Computed values

revPBE run on monoclinic ZrHfN₂ (space group C2/m), (010) slab, 4.8 Å film finished: average DOS within approximately ±0.2 eV of the Fermi level = 0.665 states/eV per atom